First-principles data

Compound  System  Theory  Remark  Reaction energy (from the separated reactants to the adsorbed products) [eV]
clean Mo(110)  reaction Mo(CO)6 → Mo(CO)6* (between the inhibitors) at a full inhibitor layer of trimethylamine (bound by NMe3 → C3H8N* + ½ H2; 3.3 per nm²), 1.54 nm² cell  optB88-vdW//r²SCAN+rVV10  not checked against measurements  -1.98